Simulation summary

V2Pd2C in R-3m by r²SCAN → mean Bader atomic volume of vanadium 9.0 Å³, mean Bader atomic volume of palladium 16.9 Å³, mean Bader atomic volume of carbon 9.9 Å³
orthorhombic Zr3RhSe in #63 by r²SCAN → plasma energy 2.88 eV, root-mean-square Fermi velocity 3.97 ×10⁵ m/s, interconnect figure of merit ρλ 24.8 ×10⁻¹⁶ Ω m², lowest free-carrier plasma energy 2.13 eV, maximum plasma energy ħω_p 3.81 eV, figure of merit ρλ along the optimal transport axis 15.9 ×10⁻¹⁶ Ω m²
tetragonal Ba4SrTe5 in #139 by HSE → computed bandgap 2.29 eV
tetragonal K4Re2OCl10 in #139 by r²SCAN+rVV10 → in-plane (ab) electron effective mass 14 m_e
VCoAs in F-43m by r²SCAN → magnetic moment per atom 0.33 μB/atom
monoclinic Pd3Au2Zn4 in #12 by r²SCAN → mean net atomic charge of Pd from Bader analysis -0.33 e, mean net atomic charge of Au from Bader analysis -0.57 e, mean net atomic charge of Zn from Bader analysis 0.53 e
cubic Fr2TlCuF6 in #225 by r²SCAN → 2p-projected electron count per F site in the occupied bands 5.7, F 2p-band center vs. VBM (occupied states) -2.80 eV
orthorhombic CeIrSi2 in #63 by r²SCAN → unscreened Drude plasma energy 2.73 eV, minimum unscreened ħω_p over polarizations 1.62 eV, lowest plasmon energy 16.94 eV, LSPR quality factor −ε′/ε″ (λ = 633 nm) 0.23, solar absorptivity of the opaque material 42 %, fraction of daylight transmitted by a 10-nm-thick film 31 %
tetragonal SrZrN2 in #141 by r²SCAN → energy separation between the two highest valence bands 0.00 eV
monoclinic AlP2O6F in #15 by r²SCAN → Vzz at the F nucleus 13.2 ×10²¹ V/m², F quadrupolar asymmetry parameter ηQ 0.05
triclinic C12H23BrO3 in #2 by r²SCAN+rVV10 → enthalpy of formation -0.28 eV per atom
monoclinic Na3La2HoSe6 in #12 by r²SCAN+rVV10 → density of states effective mass for electrons 1.4 m_e, conduction band effective density of states Nc at 300 K 4e+19 cm^-3, energy distance from the lowest conduction band to the next 0.27 eV, hole mass 1.3 m_e, hole DOS effective mass 3.7 m_e, effective density of states for holes at T = 300 K 1.8e+20 cm^-3
Mg2Ta2FeCoIr2 in P-4m2 by r²SCAN → shear modulus G 88.8 GPa, modulus of elasticity 227 GPa, Poisson ratio 0.28, theoretical density 12.8 g/cm^3, K 171 GPa, universal anisotropy 0.54
La3Y2Co2 in C2/m by r²SCAN → C44 22.1 GPa, C55 15.0 GPa, C66 26.2 GPa, C15 3.3 GPa, C25 -4.1 GPa, C35 -2.7 GPa
triclinic Y3Os2O10 in #2 by r²SCAN → volume magnetization μ0M 0.066 T, degree of spin polarisation at the Fermi energy 100 %
triclinic K3H2At3 in #2 by r²SCAN+rVV10 → mean Bader atomic volume of potassium 23.4 Å³, mean Bader atomic volume of hydrogen 9.4 Å³, mean Bader atomic volume of astatine 69.2 Å³
triclinic Pr5Si2O8(SeO3)3F in #2 by r²SCAN shifted to the HSE06 gap → long-wavelength refractive index 1.86, high-frequency dielectric constant 3.47, refractive index n (λ = 589 nm) 1.89, long-wavelength birefringence 0.031, Δn(589 nm) 0.033, Abbe number 45
orthorhombic tripotassium tetrathiovanadate (K3VS4) in #62 by r²SCAN+rVV10 → C44 9.9 GPa, C55 10.8 GPa, C66 11.2 GPa
rhombohedral lanthanum orthoborate (LaBO3) in #160 by r²SCAN → density of states effective mass for electrons 2.6 m_e, conduction band effective density of states Nc at 300 K 1e+20 cm^-3, energy distance from the lowest conduction band to the next 0.20 eV, hole mass 1.3 m_e, hole DOS effective mass 1.6 m_e, effective density of states for holes at T = 300 K 4.8e+19 cm^-3
trigonal K2UBr6 in #162 by r²SCAN+rVV10 shifted to the HSE06 gap → lowest photon energy with direct absorption coefficient α_dir ≥ 1 μm⁻¹ 4.72 eV, computed onset energy in excess of the band gap Eg 1.62 eV, lowest photon energy with direct absorption coefficient α_dir ≥ 10 μm⁻¹ 4.84 eV, optical absorption coefficient for vertical transitions at a wavelength of 589 nm 0.00 per μm, photovoltaic efficiency limit of a 0.5 μm film from direct optical transitions 0.4 %
K5OBrCl2 in Immm by r²SCAN+rVV10 → electron effective mass along a 0.42 m_e, electron effective mass along b 0.47 m_e, effective mass of electrons along the crystallographic c axis 0.49 m_e
KIn2UBr8 in P2/m by HSE → computed smallest direct gap 0.38 eV
tetragonal La2Cu4ZnGa3 in #115 by r²SCAN → plasma energy 4.21 eV, root-mean-square Fermi velocity 4.20 ×10⁵ m/s, interconnect figure of merit ρλ 13.2 ×10⁻¹⁶ Ω m², lowest free-carrier plasma energy 3.36 eV, maximum plasma energy ħω_p 4.58 eV, figure of merit ρλ along the optimal transport axis 11.2 ×10⁻¹⁶ Ω m²
monoclinic LaPd9Zn3 in #12 by r²SCAN → atomic volume 16.0 Å³/atom